a-InGaZnO4 (cooling rate 3 K/ps), In atom (bonded to 6 O at 2.12 to 2.24 Å), pristine, quenched model 4 by r2SCAN with semicore states (remark: such values missed their lab check, which had only other elements; a learned potential made the glass) -> quadrupole coupling C_Q of ¹¹⁵In 107 MHz
gas-phase reaction Cr(CO)5(N2) → Cr(CO)4(N2) + CO by ωB97M-V//PBE0-D3(BJ) (remark: this method missed its lab check) -> bond dissociation enthalpy at 298 K 152.2 kJ/mol, Gibbs energy of reaction at 298 K and 1 bar 102 kJ/mol, Gibbs energy of reaction at 500 K and 1 bar 67 kJ/mol, Gibbs energy of reaction at 700 K and 1 bar 32 kJ/mol
atomic H adsorbed on Co/Si-terminated CoSi(100) precovered with 3.8 CO per nm², supercell area of 1.56 nm² by rev-vdW-DF2 -> shortest bond from adsorbate H to surface Co 1.50 Å
amorphous SiO2 surface with 4.1 OH groups per nm², band of the antisymmetric C-H stretch of CH3 bonded to N (the lower in wavenumber of 2 such; one mode per cell) at the reacting site after the step O-H* + SiMe2(NMe2)2 → O-SiMe(NMe2)2* + CH4, 1.5 nm² surface cell by r2SCAN+rVV10 (remark: such values missed their lab check in r2SCAN+rVV10; one small patch, and a learned potential made the glass; the product may have lower forms) -> harmonic wavenumber 3046 cm-1, anharmonic wavenumber (Morse estimate) 2912 cm-1, harmonic wavenumber with D in place of H 2254 cm-1